MgZn2-type ScOs2 / rev-vdW-DF2 / spin magnetic moment of Os 0.00 μ_B
cubic CsOs2O6 (space group Fd-3m, No. 227) / BEEF-vdW / spin magnetic moment of Os 0.00 μ_B